| Crystal | Space group | System | Method | Remark | Result |
|---|---|---|---|---|---|
| gas-phase proton-transfer reaction Mo(CH3O)Cl4 + CH3OH → Mo(CH3O)2Cl3 + HCl | - | - | PW6B95-D3(BJ)//ωB97X-D3(BJ) | the same calculation in ωB97M-V missed its lab check on transition metals' reaction enthalpies | enthalpy change from reactants to products at 298 K -22.4 kJ mol⁻¹ |
| cubic hafnium monocarbide | Fm-3m | Ge diffusing by the vacancy mechanism, substitutional on the Hf site, paired with a Hf vacancy, chemical potentials limited by the elemental phases or spontaneous vacancy formation, competing compounds neglected | r²SCAN | this method missed its lab check; diffusion in real samples may be far faster | Hf-rich activation energy for diffusion via equilibrium vacancies 11.32 eV; C-rich activation energy for diffusion via equilibrium vacancies 9.87 eV |
| N_O near the SiO2/Al0.25Ga0.75N polar-face interfaces | - | 2.2 Å on the a-SiO2 side of interface 1, Al0.25Ga0.75N(0001) metal face, site bonded to 2 Si atoms | HSE | one site in one model; one charge is only metastable; includes a wider rearrangement of the stack; this method missed its lab check | ε(-1/-2) − E_VBM, Al0.25Ga0.75N 5.04 eV; CTL (-1/-2) depth below the Al0.25Ga0.75N CBM -1.32 eV; Fermi level above the amorphous SiO2 VBM at which charge states -1 and -2 have equal formation energy 6.04 eV; EC − Et (-1/-2, a-SiO2) 1.43 eV |
| ZnInGaO4 | R3m | Co on In's site, ordered model, charge +1, 1 unpaired electron, no free-carrier scattering, 1e20 defects/cm³ | PBEsol (partly with r2SCAN force constants) + T-matrix and Boltzmann transport | the same calculation in r2SCAN missed its lab check on dopants that give free carriers; the defect's scattering is probably a little low; leaves out scattering by the defect's spin or reorientation; the change in the bonds probably reaches beyond the atoms calculated; the real, disordered material conducts heat much less well; sensitive to a small gap between the defect's levels | ⟨τph-def⁻¹⟩ at 0.5 THz 0.029 ns⁻¹; ⟨τph-def⁻¹⟩ at 1 THz 0.45 ns⁻¹; ⟨τph-def⁻¹⟩ at 1.5 THz 2.3 ns⁻¹; ⟨τph-def⁻¹⟩ at 2 THz 6.2 ns⁻¹; ⟨τph-def⁻¹⟩ at 3 THz 28 ns⁻¹; ⟨τph-def⁻¹⟩ at 4 THz 84 ns⁻¹ |
| Ir(111), with a quarter layer of O in fcc hollows (2×2) | - | band of the skeletal bend at C bonded to three C and Ru (mixed with the skeletal bend at CH2 bonded to two C; the highest in wavenumber of 4 such; one mode per cell) at the reacting site after the step Ru(EtCp)2 → C14H17Ru* + H* (Ru(EtCp)2 dissociates at a C-H bond of an ethyl's CH3), 1.0 nm² cell | GGA-PBEsol | not checked against measurements; the product may have lower forms | out-of-plane IR intensity per cell 0.1 km/mol |
| the aqueous cleavage of the Si-C bond of Si(OSiH3)(OH)2-CH3 (a cluster model of a low-k organosilicate) by water (helped by ethylenediamine) | - | 3 further explicit waters, etchant at 1 mol/L, associative path | PBE0-D3(BJ)/SMD//B3LYP-D4 | this method missed its lab check | maximum Gibbs energy rise from the reactants or any minimum to a later transition state at 25 °C 147.8 kJ mol⁻¹; lg(k/s⁻¹) per bond from Eyring theory at 25 °C and c(etchant) = 1 mol/L -13.1 |
| solid Er(bipy)(C6H9O2)3 (C6H9O2 has SMILES CCC(=O)C=C(C)[O-]) | - | 4 formula units per primitive cell of the P21/c molecular crystal | r2SCAN+rVV10//rev-vdW-DF2 | the same calculation in rev-vdW-DF2 missed its lab check on differences between like compounds | static sublimation energy without vibrational contributions 224.3 kJ mol⁻¹; enthalpy of sublimation at 298 K, estimated as the static sublimation energy minus 2RT 219.3 kJ mol⁻¹ |
| F-doped amorphous Ga-Zn-O (one F_O, Ga:Zn = 2:1) | - | O site, originally CN = 3 with r(O–Ga) = 1.83, 1.84 Å and r(O–Zn) = 2.02 Å | DD-PBE0 | a learned potential made the glass; not checked against measurements; one site in one model | Fermi level, counted upwards from the conduction band minimum, at which the ion takes two electrons and parts into a neutral O vacancy and a distant ion (charge +1) -0.32 eV |
| Ca/Hf co-substituted wurtzite Al0.67Sc0.33N with cation-site fractions of 4.17% Ca and 4.17% Hf | - | zero stress, one Al28Sc16Hf2Ca2N48 special quasirandom structure (SQS), single-domain | LDA | not checked against measurements | 33 component of the piezoelectric stress tensor e 3.00 C/m²; 31 component of the piezoelectric stress tensor e -0.81 C/m²; 15 component of the piezoelectric stress tensor e -0.26 C/m²; piezoelectric modulus e31,f of a laterally clamped film -3.40 C/m² |
| Al solute at the CSL-matched Cu(111)‖W(110) interface | - | area per solute 1.11 nm², surface cell ratio 10:8, relative rotation 5.3°, residual W strain -0.3% / -2.3% | r²SCAN | not checked against measurements; an idealized interface, with no sites tried inside the W; the conductor would break within itself first | E_seg^FS, solute from a bulk substitutional site in Cu to the Cu fracture surface (negative = binding) -0.18 eV |
| gas-phase dissociative electron attachment e⁻ + LaCl2(OtBu) → LaCl(OtBu)⁻ + Cl | - | - | B2GP-PLYP-D3(BJ)//ωB97X-D3(BJ) | not checked against measurements | thermochemical threshold at 0 K 4.31 eV |
| substrate-free HfO2 film 6 cation layers thick, cut parallel to the (111) plane of the monoclinic P21/c crystal | - | without passivation, 1 Si_Hf per 49 Å² cell, dopants in the top cation layer | r2SCAN+rVV10 | this method missed its lab check | segregation energy, E(Si at this site) − E(Si at slab center) -1.802 eV per Si |
| bare Ru(0001) substrate | - | ordered monolayer of the thiol C6H5F9S (R-SH → RS* + ½ H2, R = 1H,1H,2H,2H-perfluorohexyl), packing density 2.27 molecules/nm², 1 per supercell | optB88-vdW on rev-vdW-DF2 geometries | this kind of calculation missed its lab check; such changes were mostly too negative; noisy by about 0.05 eV | overlayer-induced change in work function ΔW -1.08 eV |
| cubic silicon | Fd-3m | Co_i at the 90° Shockley partial, Burgers vector 1/6⟨112⟩, line along ⟨110⟩, glide plane (111), core structure: glide set, with the single-period reconstruction, one defect per 15.4 Å of line | r²SCAN | this method missed its lab check; the clean core has a lower form, which was corrected for | binding energy to the dislocation (positive = attractive) at a Fermi level 0.08 eV above the VBM 0.49 eV; binding energy to the dislocation (positive = attractive) at a Fermi level 0.59 eV above the VBM 0.96 eV |
| α-Al2O3 | R-3c | Ga on Al's site next to interstitial H, net spin 1 μB at charge -2 and 0 μB at charge -3, in a metastable form at charge -2 | HISS | it has rearranged away from the named sites; the pair isn't bound at some charges; this method missed its lab check | triple acceptor level (3-/2-) above Ev 7.94 eV; triple acceptor level (3-/2-) below Ec 1.51 eV |
| Mo_i in amorphous TeO2 | - | averaged over the lowest-energy site in each cell | r²SCAN | not checked against measurements; a learned potential made the glass | transition level (5+/6+) above Ev 1.11 eV |
| bixbyite In2O3 | Ia-3 | vanadium (V, which isn't a vacancy) on In's site, charge +1, spin 1/2, on the In site with 6 O at a mean 2.19 Å, about C2 symmetry, nucleus: In with 6 O at 2.17 to 2.27 Å, 3.78 Å from the atom with the most spin, mean of 2 alike | DD-PBE0 on HSE06 geometries | rough, as it's sensitive to the k-mesh; the isotropic part lacks core polarization | A_iso(¹¹⁵In) 7.97 MHz; axial hyperfine parameter b for indium-115 (with A∥ = a + 2b) 0.51 MHz |
| gas-phase insertion Al(CH3CH(CH3)O)(CH3)2 + SiHCl → Al(CH3CH(CH3)O)(SiHClCH3)(CH3) | - | - | PBE0-D3(BJ)//ωB97X-D3(BJ) | - | enthalpy change from reactants to products at 298 K -209.0 kJ mol⁻¹ |
| OH-terminated β-Ga2O3(010) with 5.8 terminal OH/nm² plus 5.8 bridging OH/nm² | - | reaction OH* + EtOH → OEt* + H2O (surface group's replacement), periodic surface cell, 1.37 nm² | ωB97M-V//r2SCAN+rVV10 | not checked against measurements; the barrier may be largely the molecule's release from another site | activation energy from the adsorbed state 0.84 eV; ETS relative to separated reactants -0.26 eV; Ea,rev (from adsorbed products) 0.42 eV; overall energy barrier including desorption (largest rise from any state to a later one) 0.98 eV |
| cubic gallium(III) arsenide | F-43m | interstitial Cu at the full screw dislocation core, Burgers vector 1/2⟨110⟩, line along ⟨110⟩, core structure: glide set, reconstructed with a double period, one defect per 16.0 Å of line | HSE06 on r2SCAN geometries | not checked against measurements | most stable charge state at the dislocation core with the Fermi level at mid-gap 1 e; lowest-formation-energy charge state in the bulk crystal, EF at midgap 1 e; ε(+1/-1) − E_VBM,bulk at the core 0.72 eV |
| a rearranged form of bare C54-TiSi2(001), after adsorbing 7.7 I per nm² | - | 1.57 nm² cell | r2SCAN+rVV10 | a rebuilt layer, which a real surface needn't reach | average Bader charge on added I atoms coordinated to 1 Ti -0.45 e; average I-Ti distance for added I with 1 bonded Ti neighbors 2.703 Å |
| amorphous multicomponent oxide with In, Ga and Zn cations in a mole ratio of 2:3:1 | - | O atom (bonded to 2 In and 2 Ga; 2.81 Å from the defect) at an O vacancy with one H 2.1 Å away (charge -1; as H on metal; the missing O was bonded to 1 In and 2 Ga; the metals nearest to the vacant site are Ga at 1.6 Å, Ga at 1.6 Å, In at 2.3 Å, Ga at 3.5 Å and Ga at 3.8 Å) | r²SCAN | such values missed their lab check; a learned potential made the glass; metals trap two of the electrons, and in HSE06 such forms are almost never as stable as charge +1 | NQCC C_Q for ¹⁷O -3.74 MHz; quadrupolar asymmetry parameter ηQ 0.81 |
| ferroelectric orthorhombic hafnia | - | Ti–vacancy defect pair (Ti_Hf–Va_O), charge -1, spin 1/2, on the O site with 4 Hf at a mean 2.18 Å, about C1 symmetry, nucleus: Hf with 6 O at 2.05 to 2.22 Å, 3.35 Å from the atom with the most spin, mean of 2 alike | PBEsol on HSE06 geometries | the electron may be partly the host's own | net unpaired spin inside the atomic Voronoi polyhedron 0.015 electrons |
| alpha-quartz silicon dioxide | P3_221 | Al–Na defect pair (Al_Si–Na_i), lowest formation energy configuration for each q | HSE | not checked against measurements | relaxation volume in charge state 0 25.9 Å^3; slope of the defect formation energy versus biaxial strain in the (001) plane (tensile positive) for charge state 0 -122 meV/%; minimum ∂E_form/∂ε over orientations, uniaxial tension along [100] with lateral relaxation, charge state 0 -81 meV/%; strain derivative of the defect formation energy for uniaxial stress along [100] (tensile strain positive), charge state 0, maximum over defect orientations -46 meV/% |